Simulation summary

Calculations on R-stacked 2L-MoSe2 halfway along the sliding coordinate connecting the AbA BcB and AbA CaC states (P⊥ = 0.5 GPa, sites bottom → top, anions uppercase) with HSE06-D3(BJ) on r2SCAN+rVV10 geometries (remark: not checked against measurements; sensitive to the layer spacing, which this method didn't relax) yield a generalised stacking-fault enthalpy measured from the AbA BcB registry of 31.59 meV per unit cell.